Computed values

rutile TiO2 supercell (8 formula units) with 1 Zr substituting for Ti, stress-free, space group C2/m, the ideal rutile cell's axes a ≤ b / PBEsol on r2SCAN+rVV10 geometries (remark: not checked against measurements) / a-axis Born effective charge averaged over the Ti atoms: 5.99 e / average Ti Born charge Z* parallel to b: 5.99 e / mean Z*cc(Ti): 7.37 e / a-axis Born effective charge averaged over the Zr atoms: 6.01 e / average Zr Born charge Z* parallel to b: 6.01 e / mean Z*cc(Zr): 7.17 e